Computed values

| Compound | Case | Method | Remark | Arrhenius activation energy of the reaction from the adsorbed state (250 °C) [eV] | Log10 of the rate constant of the reaction from the adsorbed state in s⁻¹ (250 °C) | Log10 of the reverse rate constant in s⁻¹ (250 °C) | Log10 of the reaction probability per collision (250 °C) |
|---|---|---|---|---|---|---|---|
| amorphous SiO2 film surface with an areal OH density of 4.1/nm² | reaction O-H* + Si3H8 → O-SiH(SiH3)2* + H2, 1.45 nm² cell, gas at 10 Pa | transition-state theory on optB88-vdW//r2SCAN+rVV10 | r2SCAN+rVV10 missed its lab check on sticking probabilities; one patch of a glass that a learned potential made; the slab has a lower form | 1.50 | -2.7 | -10.4 | -12.3 |